Simulation summary

Calculations on the Si(Sn) defect in Zn2SnSiAs4 (space group I-4) (in the growth that favours it most) with r2SCAN with HSE06 band edges yield a formation energy with the Fermi level at midgap of 0.11 eV.

Calculations on Te on Cd's site in HgCdTe2 (space group P3m1) with HSE06 hybrid DFT (remark: further charges may be stable) yield a (+/2+) thermodynamic transition level above the valence band edge of 0.08 eV, a (+/2+) thermodynamic transition level below the conduction band edge of 0.53 eV, a (0/+) thermodynamic transition level above the valence band edge of 0.20 eV and a (0/+) thermodynamic transition level below the conduction band edge of 0.41 eV.

With r2SCAN meta-GGA, we obtain for LuMnRh2 (space group Fm-3m) a formation energy per atom of -0.72 eV/atom.

Calculations on the (0001) face of Bi2Mg4O9 (space group P-3c1) (top layer Mg, then 3 O) with r2SCAN meta-GGA yield a surface energy γ of 1.27 J m-2.

With HSE06 hybrid DFT, we obtain for the V(O) defect in alpha-PbO (space group P4/nmm) (remark: further charges may be stable) a (0/2+) thermodynamic transition level above the valence band edge of 1.47 eV and a (0/2+) thermodynamic transition level below the conduction band edge of 0.49 eV.

With r2SCAN meta-GGA, we obtain for the (010) surface of Cu7Ag (space group Pmmm) (ending in Cu3Ag over 4 Cu and, on the other side, ending in 4 Cu over Cu3Ag) a mean surface energy γ of 1.62 J m-2 and a mean direction-averaged surface stress (tensile positive) of 1.9 N/m.

With r2SCAN meta-GGA, we obtain for the (110) face of Ru4Al3B2 (space group P4/mmm) (top layer B, then RuAl2) a surface energy γ of 2.31 J m-2.

With HSE06 hybrid DFT, we obtain for the (001) face of Sr2CaWO6 (space group P2_1/c) (top layer 2 O, then CaW, from the bulk band edges) a valence band maximum below the vacuum level of 6.83 eV.

Calculations on Mg diffusing interstitially in ordered zincblende Si0.5Ge0.5 (doubly positive) with RPA+ on HSE06's orbitals yield a migration energy for three-dimensional diffusion of 0.93 eV.

Calculations on interstitial Mg in zinc-blende GaAs (space group F-43m) with DD-RSH-CAM yield a (+/2+) thermodynamic transition level above the valence band edge of 1.51 eV, a (+/2+) thermodynamic transition level below the conduction band edge of 0.02 eV and a (0/+) thermodynamic transition level below the conduction band edge of 0.00 eV.

With r2SCAN with HSE06 band edges, we obtain for O vacancy in Ba2BiSbO6 (space group C2/m) (site 4i at 0.27 0 0.21) a no. of unpaired e⁻ (charge +2) of 0.00, a no. of unpaired e⁻ (charge 0) of 0.00, a no. of unpaired e⁻ (charge -1) of 1 and a no. of unpaired e⁻ (charge -2) of 0.00.

Calculations on the La(Sr) defect in Sr3InRhO6 (space group R-3c) with r2SCAN with HSE06 band edges (remark: further charges may be stable) yield a no. of unpaired e⁻ (charge +1) of 0.00 and a no. of unpaired e⁻ (charge 0) of 1.

With r2SCAN meta-GGA, we obtain for the (110) surface of chalcopyrite BeSiN2 (space group I-42d) (ending in BeSiN2 over BeSiN2) an offset of occupied surface levels above the VB edge of 0.76 eV, an unoccupied surface-state depth (Ec − Ess) of 0.24 eV and a scalar surface stress ½ Tr f (positive if tensile) of -0.7 N/m.

Calculations on the (100) face of Sr2Sn (space group Pnma) (top layer Sr, then Sr) with r2SCAN meta-GGA yield an outward relaxation of surface Sr atoms relative to the slab center of -0.54 Å.

Calculations on the (101) surface of Ag2InBSe4 (space group I-4) (ending in Se over B, Se and In, from the bulk band edges) with HSE06 hybrid DFT yield a valence band maximum below the vacuum level of 6.11 eV.

With r2SCAN meta-GGA, we obtain for the (110) face of Sr2Ir (space group Fm-3m) (top layer a half-occupied layer of Sr2Ir, then Sr2Ir) an outward relaxation of surface Ir atoms relative to the slab center of -0.31 Å and an outward relaxation of surface Sr atoms relative to the slab center of -0.15 Å.

Calculations on the neutral V(Ca) defect in CaCu3Ti4O12 (space group Im-3) (Ca-rich) with r2SCAN meta-GGA yield a formation energy of the unrelaxed defect of 9.42 eV and a ΔM_tot of 2 μ_B.

With r2SCAN with HSE06 band edges, we obtain for the La(i) defect in LaB3O6 (space group C2/c) (in the growth that favours it most) a formation energy with the Fermi level at midgap of 5.81 eV.

With HSE06 hybrid DFT, we obtain for Y-site Mn in Gd2S3-type O3Y2 (Wyckoff position 4c at (0.26, 0.25, 0.95)) a (+/2+) thermodynamic transition level above the valence band edge of 0.52 eV, a (+/2+) thermodynamic transition level below the conduction band edge of 3.75 eV, a (0/+) thermodynamic transition level above the valence band edge of 1.36 eV, a (0/+) thermodynamic transition level below the conduction band edge of 2.92 eV, a (-/0) thermodynamic transition level above the valence band edge of 1.85 eV and a (-/0) thermodynamic transition level below the conduction band edge of 2.43 eV.

With r2SCAN meta-GGA, we obtain for a randomly mixed alloy of CuIn0.375Al0.625Se2 (space group I-42d) an average aluminum–selenium nearest-neighbour (NN) separation of 2.42 Å and an average indium–selenium nearest-neighbour (NN) separation of 2.60 Å.

Calculations on the (130) face of Ca3As4 (space group Fdd2) (top layer 2 As, then 3 Ca) with r2SCAN+rVV10 yield a surface energy γ of 0.78 J m-2.

With PBE0, we obtain for Sn on Hf's site next to interstitial H in monoclinic HfO2 (space group P21/c) a (-/+) thermodynamic transition level above the valence band edge of 4.42 eV and a (3-/-) thermodynamic transition level above the valence band edge of 5.06 eV.

With r2SCAN with HSE06 band edges, we obtain for the Ni(Zn) defect in defect chalcopyrite ZnAl2Se4 (in the growth that favours it most) a formation energy with the Fermi level at midgap of 0.25 eV.

With r2SCAN with HSE06 band edges, we obtain for the V(Cu) defect in BaCuSeF (space group P4/nmm) a (-/0) thermodynamic transition level above the valence band edge of 0.10 eV and a (-/0) thermodynamic transition level below the conduction band edge of 2.45 eV.

Calculations on the Na(Ca) defect in cubic perovskite CsCaF3 with r2SCAN with HSE06 band edges (remark: further charges may be stable) yield a zero-phonon line for electron capture in charge state 0 of 6.75 eV, a structural relaxation energy after a defect of charge 0 captures an electron of 2.84 eV, an avg. phonon energy (e⁻ capture at q = 0) of 43 meV, a lower bound on the Huang–Rhys factor S for electron capture in charge state 0 of 66.1, a classical barrier height Eb for radiationless electron capture at defect charge 0 of 1.35 eV and an Eem (radiative e⁻ capture, initial charge 0) of 3.91 eV.

With r2SCAN with HSE06 band edges, we obtain for the Ge(Cd) defect in BeCdGe2P4 (space group I-4) (remark: further charges may be stable) a (+/2+) thermodynamic transition level above the valence band edge of 1.20 eV, a (+/2+) thermodynamic transition level below the conduction band edge of 0.52 eV, a (0/+) thermodynamic transition level above the valence band edge of 1.41 eV and a (0/+) thermodynamic transition level below the conduction band edge of 0.30 eV.

Calculations on the (100) surface of CaB4O7 (space group Pmn21) (ending in half a plane of CaO over B, from the bulk band edges) with HSE06 hybrid DFT yield a CBM depth below vacuum of -2.16 eV.

Calculations on Mg on Al's site in CH10AlFN2O6P2 (space group Cmcm) with r2SCAN+rVV10 with HSE06 band edges (remark: further charges may be stable) yield a no. of unpaired e⁻ (charge 0) of 1 and a no. of unpaired e⁻ (charge -1) of 0.00.

With r2SCAN with HSE06 band edges, we obtain for the Ta(Lu) defect in M-type LuTaO4 (in the growth that favours it most) a formation energy with the Fermi level at midgap of -1.22 eV.

With r2SCAN meta-GGA, we obtain for the (010) face of CuAlTeSe (space group Cc) (top layer AlTeSe, then Cu, from the bulk band edges) a CBM depth below vacuum of 3.58 eV.

With HSE06 hybrid DFT, we obtain for V(O)–V(Ti) in anatase TiO2 (remark: the host may rearrange around v_O–v_Ti(0); the host may rearrange around v_Ti(0)) an E_bind (neutral pair from neutral constituents, energy released on pairing) of 4.72 eV.

Calculations on the (100) surface of Ca2Cu3O5 (space group Cmmm) (ending in Ca2Cu3O5 over Ca2Cu3O5) with r2SCAN meta-GGA yield a surface energy γ of 1.28 J m-2.